* Pt₅Ta (space group C2/m, monoclinic), (110)-oriented surface, 14.1 Å film: r2SCAN+SOC (remark: doubtful: it includes the strain energy of another functional's geometry) surface energy 2.33 J/m2
* TiP2O6F2 (space group P-3m1), sheet, 2 layers: r2SCAN ionization energy 8.19 eV
* Ni₃Pt₂ (space group I4/mmm, tetragonal), (101)-oriented surface, 5.3 Å film: PBEsol computed band gap 0.00 eV
* NbZrHf₂N₃ (space group R3m, rhombohedral), (112̄0)-oriented surface, 7.9 Å film: r2SCAN mean distance to the nearest neighbour 2.114 Å, distance between the film's outermost nuclei 6.597 Å, shortest distance between two atoms 2.014 Å
* AgBaF₅ (space group P1̄, triclinic): HSE06 computed smallest direct gap 3.657 eV
* sphalerite-type cadmium selenide: r2SCAN+D3(BJ)-ATM hole mass (harmonic mean over directions) 0.233 m_e; vs measured: CdSe (P63mc): hole mass = 0.6 m_e (density-of-states)
* AgBaF₆ (space group C2/m, monoclinic): MS-PBEl (remark: doubtful: it includes the strain energy of another functional's geometry) formation energy -1.95 eV/atom
* PdIrLa₂ (space group P4/mmm, tetragonal), (110)-oriented surface, 5.0 Å film: r2SCAN work function 2.53 eV
* scheelite erbium orthovanadate, (001)-oriented surface, 11.0 Å film: HSE06 computed band gap 4.27 eV
* AlRh₂Ti (space group I4/mmm, tetragonal): PET-MAD-S 1.6 (machine-learned potential) elastic constant C44 87.89 GPa, Poisson's ratio (Hill average) 0.342, longitudinal speed of sound in a polycrystal 5.774 km/s, transverse speed of sound in a polycrystal 2.832 km/s, elastic Debye temperature 392.1 K
* Sc₂TeS (space group R3m, rhombohedral), S_Te⁰ center, 28-atom cell: mBEEF (remark: doubtful: the average over energy may be far from the value at the Fermi level itself, and can even change the other way) density of states within about 0.4 eV of the Fermi level 0.408 states/eV per atom
* TiAgAl2 (space group P4mm), (110) surface, 8.4 Å film: LDA (remark: doubtful: it includes the strain energy of another functional's geometry) surface energy 1.48 J/m2
* Ta4W3 (space group Cm), (010) surface, 4.8 Å film: PET-OMAD-S (machine-learned potential) surface energy 3.38 J/m2
* Ga₅YLa₄ (space group P4/mmm, tetragonal), (110)-oriented surface, 10.3 Å film: r2SCAN mean distance to the nearest neighbour 3.148 Å, distance between the film's outermost nuclei 8.316 Å, shortest distance between two atoms 3.030 Å
* Ca4IrO6 (space group R-3c), Ag substituting for Ca (8-fold site), 1 in 16: r2SCAN lattice constant a 9.353 Å, lattice constant c 11.14 Å, mean distance from the doped site to its 8 nearest neighbours 2.632 Å, change in volume per atom 0.844 %
* Al₁₂Co (space group Im3̄, cubic): MACE-MPA-0 (machine-learned potential) (remark: without LO-TO splitting) highest zone-center phonon frequency 321 cm-1
* Si₈CGe₇ (space group Cm, monoclinic), Oᵢ⁰ center, 32-atom cell: HSE06 density of states within about 0.4 eV of the Fermi level 0.065 states/eV per atom
* VMo3 (space group Fm-3m): PET-OMat-S (machine-learned potential) (remark: without LO-TO splitting) highest zone-center phonon frequency 260 cm-1
* PdPt₄Co (space group P4/mmm, tetragonal), (110)-oriented surface, 3.8 Å film: PBEsol net magnetic moment 0.50 μB/atom
* CoMg₂Br₆ (space group P3̄1m, trigonal), 2D sheet, 1 layer: r2SCAN+rVV10 hole mass (harmonic mean over directions) 2.447 m_e, largest spin moment on one atom 2.596 μB
* Al₅P₂Sb₃ (space group I4̄m2, tetragonal), (100)-oriented surface, 6.2 Å film: HSE12s ionization energy 5.15 eV
* Zr6MnInBi (space group P-6): vdW-DF-cx density of states within about 0.4 eV of the Fermi level 1.045 states/eV per atom
* Ta3NbSn8 (space group P422): HSE06 bulk modulus 113 GPa
* Ni₅Fe (space group Cmmm, orthorhombic), (010)-oriented surface, 15.6 Å film: HSEsol (remark: doubtful: it includes the strain energy of another functional's geometry) surface energy 2.32 J/m2